First-principles data

LAK on r2SCAN geometries run on amorphous form of InGaZnO4, O atom (bonded to 1 In, 2 Ga and 1 Zn; 2.98 Å from the defect) at an O vacancy (charge 0; the missing O was bonded to 1 In, 1 Ga and 1 Zn; nearest metals Zn at 1.7 Å, Ga at 1.7 Å, In at 2.5 Å, Ga at 2.6 Å and In at 2.9 Å) (remark: such values missed their lab check; a learned potential made the glass; includes a lasting rearrangement of the glass) finished: C_Q(¹⁷O) = 2.08 MHz